DFT results

According to PET-MAD (a learned potential), an O adlayer on a monolayer Mo film atop W on Nb(110) under an imposed strain of +2% has a O adsorption energy at 1/4 ML of -4.95 eV, a O adsorption energy from 1/4 to 1/2 ML of -4.85 eV, a O adsorption energy from 1/2 to 1 ML of -4.29 eV and a upright O vibration at 1/4 ML of 455 cm⁻¹. According to BEEF-vdW (Quantum ESPRESSO), oxygen adsorbed on Sc(0001) has a O adsorption energy at 1/4 ML of -6.30 eV and a change in work function at 1/4 ML of 0.18 eV. According to HSE06 (VASP, free layers: 2, layers: 4), oxygen adsorbed on Re(0001) has a O adsorption energy at 1/4 ML of -3.62 eV, a O adsorption energy from 1/4 to 1/2 ML of -3.48 eV, a O adsorption energy from 1/2 to 1 ML of -2.94 eV and a change in work function at 1/4 ML of 0.011 eV. According to the mean of r²SCAN and BEEF-vdW, O-covered Be(0001) under a strain of -4.4% (remark: the structure didn't stay intact) has a O adsorption energy at 1/4 ML of -3.56 eV, a O adsorption energy from 1/4 to 1/2 ML of -2.82 eV, a O adsorption energy from 1/2 to 1 ML of 0.322 eV, a change in work function at 1/4 ML of 0.39 eV, a upright O vibration at 1/4 ML of 544 cm⁻¹ and an energy of swapping the top two layers under oxygen of 0.00 eV/atom. At the PET-MAD (a learned potential, free layers: 1, layers: 3) level, O-covered Pd(111) under a strain of +5% shows a O adsorption energy at 1/4 ML of -2.55 eV, a O adsorption energy from 1/4 to 1/2 ML of -2.02 eV, a O adsorption energy from 1/2 to 1 ML of -0.868 eV and a upright O vibration at 1/4 ML of 393 cm⁻¹. At the PET-MAD (a learned potential) level, oxygen chemisorbed on a one-atom-thick zinc overlayer on the (110) face of molybdenum shows a O adsorption energy at 1/4 ML of -3.02 eV, a O adsorption energy from 1/4 to 1/2 ML of -2.97 eV, a O adsorption energy from 1/2 to 1 ML of -1.73 eV and a upright O vibration at 1/4 ML of 390 cm⁻¹. At the PET-MAD (a learned potential) level, an O adlayer on a monolayer Li film atop Ag on Mg(0001) under an imposed strain of -1% shows a O adsorption energy at 1/4 ML of -5.39 eV, a O adsorption energy from 1/4 to 1/2 ML of -3.67 eV, a O adsorption energy from 1/2 to 1 ML of -3.40 eV and a upright O vibration at 1/4 ML of 257 cm⁻¹. At the HSE06 (VASP) level, oxygen on Ti(0001) at +2% strain shows a O adsorption energy at 1/4 ML of -6.50 eV, a O adsorption energy from 1/4 to 1/2 ML of -6.21 eV, a O adsorption energy from 1/2 to 1 ML of -5.38 eV and a change in work function at 1/4 ML of -0.34 eV. According to BEEF-vdW (Quantum ESPRESSO), oxygen on Al(111) at +5% strain has a O adsorption energy at 1/4 ML of -4.18 eV, a O adsorption energy from 1/4 to 1/2 ML of -4.73 eV, a O adsorption energy from 1/2 to 1 ML of -5.21 eV, a change in work function at 1/4 ML of 0.11 eV and a upright O vibration at 1/4 ML of 352 cm⁻¹. According to PET-MAD (a learned potential), the O/Pt(1 ML)/Ir/Pt(111) system has a O adsorption energy at 1/4 ML of -2.11 eV, a O adsorption energy from 1/4 to 1/2 ML of -1.49 eV, a O adsorption energy from 1/2 to 1 ML of -0.389 eV and a upright O vibration at 1/4 ML of 458 cm⁻¹. At the the mean of r²SCAN and BEEF-vdW level, oxygen on a monolayer of Re on Pt on Au(111) at +2.9% strain shows a O adsorption energy at 1/4 ML of -4.29 eV, a O adsorption energy from 1/4 to 1/2 ML of -2.67 eV, a O adsorption energy from 1/2 to 1 ML of -2.83 eV, a upright O vibration at 1/4 ML of 369 cm⁻¹ and an energy of swapping the top two layers under oxygen of 1.0 eV/atom. According to the mean of r²SCAN and BEEF-vdW, O* on the Ir(111)-supported Ru monolayer with +7.5% applied strain has a O adsorption energy at 1/4 ML of -3.37 eV, a O adsorption energy from 1/4 to 1/2 ML of -2.59 eV, a change in work function at 1/4 ML of 0.27 eV, a upright O vibration at 1/4 ML of 411 cm⁻¹ and an energy of swapping the top two layers under oxygen of 0.18 eV/atom. At the PET-MAD (a learned potential) level, oxygen chemisorbed on a one-atom-thick ruthenium overlayer on the (111) face of palladium shows a O adsorption energy at 1/4 ML of -4.16 eV, a O adsorption energy from 1/4 to 1/2 ML of -3.61 eV, a O adsorption energy from 1/2 to 1 ML of -2.71 eV and a upright O vibration at 1/4 ML of 501 cm⁻¹. According to BEEF-vdW (Quantum ESPRESSO), O-covered Rh(111) under a strain of +2% has a O adsorption energy at 1/4 ML of -1.75 eV and a upright O vibration at 1/4 ML of 428 cm⁻¹. According to the mean of r²SCAN and BEEF-vdW, O-covered Th(111) under a strain of -3% has a O adsorption energy at 1/4 ML of -5.23 eV, a O adsorption energy from 1/4 to 1/2 ML of -5.18 eV, a change in work function at 1/4 ML of -0.00028 eV, a upright O vibration at 1/4 ML of 337 cm⁻¹ and an energy of swapping the top two layers under oxygen of 0.00 eV/atom. According to BEEF-vdW (VASP), oxygen on Cu(111) at -2% strain has a O adsorption energy at 1/4 ML of -1.27 eV, a O adsorption energy from 1/4 to 1/2 ML of 0.0809 eV, a O adsorption energy from 1/2 to 1 ML of 1.44 eV, a change in work function at 1/4 ML of 1 eV and a upright O vibration at 1/4 ML of 455 cm⁻¹.